Formula; Case; Functional; Remark; Onset of the O K-edge absorption (where the cross-section reaches 0.25 Mb) [eV]; Centroid of the O K-edge absorption (over 528 to 548 eV) [eV]; Peak energy of the O K-edge absorption (1st of 3 peaks) [eV]; Peak energy of the O K-edge absorption (2nd of 3 peaks) [eV]; Peak energy of the O K-edge absorption (3rd of 3 peaks) [eV]
amorphous form of InGaZnO4; "O atom (of a hydroxyl; neighbours Ga at 2.02 Å (which has 5 O), In at 2.28 Å (6 O), In at 2.33 Å (5 O); H at 0.983 Å; 0.98 Å from the defect) at interstitial H (charge +1; as a hydroxyl; nearest metals In at 2.5 Å, In at 2.7 Å, In at 2.7 Å, Ga at 2.7 Å and Ga at 2.8 Å), 1 eV line broadening, absolute energy scale set by the measured peak of ZnO"; r2SCAN with half a core hole; "such values missed their lab check; a learned potential made the glass"; 533.43; 539.96; 535.0; 539.2; 543.6